Calculated properties

MnNi6Al in P4/mmm by r2SCAN → nearest neighbours (Ni–Al) 2.49 Å, nearest neighbours (Ni–Ni) 2.49 Å, nearest neighbours (Mn–Ni) 2.51 Å
Sr2InSnN in P21/m by r²SCAN+rVV10 → nearest neighbours (In–N) 2.10 Å, nearest neighbours (Sr–N) 2.45 Å, nearest neighbours (In–Sn) 2.74 Å
BaLa2S4 in Pnma by r²SCAN+rVV10 → nearest neighbours (La–S) 2.80 Å, nearest neighbours (Ba–S) 3.20 Å
AgRuF5 in C2/c by r2SCAN → nearest neighbours (Ru–F) 1.88 Å, nearest neighbours (Ag–F) 2.41 Å
MgMn2(PO4)2 in P-1 by r²SCAN+U → nearest neighbours (P–O) 1.54 Å, nearest neighbours (Mg–O) 1.99 Å, nearest neighbours (Mn–O) 2.10 Å
C6H4N10S2Zn in C2/c by r²SCAN+rVV10 → nearest neighbours (C–H) 1.08 Å, nearest neighbours (C–N) 1.18 Å, nearest neighbours (N–N) 1.24 Å, nearest neighbours (C–S) 1.61 Å, nearest neighbours (Zn–N) 1.91 Å
Zr4TaAl3 in I4/mcm by r2SCAN → nearest neighbours (Al–Al) 2.68 Å, nearest neighbours (Ta–Ta) 2.68 Å, nearest neighbours (Ta–Al) 2.78 Å, nearest neighbours (Zr–Al) 2.90 Å
Sc4C2ON in I-4m2 by r2SCAN → nearest neighbours (Sc–N) 2.24 Å, nearest neighbours (Sc–C) 2.28 Å, nearest neighbours (Sc–O) 2.28 Å
Sr2Pt2Sb in Immm by r²SCAN+rVV10 → nearest neighbours (Pt–Pt) 2.70 Å, nearest neighbours (Pt–Sb) 2.77 Å, nearest neighbours (Sr–Pt) 3.16 Å
Cr5Mn in C2/m by r2SCAN → nearest neighbours (Cr–Cr) 2.57 Å, nearest neighbours (Cr–Mn) 2.59 Å
Zr3C2N in I4/mmm by r2SCAN → nearest neighbours (Zr–C) 2.31 Å, nearest neighbours (Zr–N) 2.34 Å
Ba4Ni3CoS8 in Amm2 by r2SCAN → nearest neighbours (Co–S) 2.27 Å, nearest neighbours (Ni–S) 2.30 Å, nearest neighbours (Ba–S) 3.13 Å